DFT results

Formula, Theory, Valence band offset Ev(film) − Ev(substrate) [eV], Conduction band offset Ec(film) − Ec(substrate) [eV]
cubic KF (100)/tetragonal Ba₂CaWO₆ (001), r²SCAN+rVV10 with HSE06 band edges, -3.44, 0.716
trigonal MgCl₂ (0001)/trigonal CaMg₂N₂ (0001), r²SCAN+rVV10 with HSE06 band edges, -5.99, -2.29
orthorhombic ZnO₂H₂ (001)/trigonal SiO₂ (011̄1), r²SCAN+rVV10 with HSE06 band edges, 1.15, -1.79
orthorhombic Ta₃N₅ (001)/orthorhombic MoO₃ (100), r²SCAN+rVV10 with HSE06 band edges, 2.57, 1.61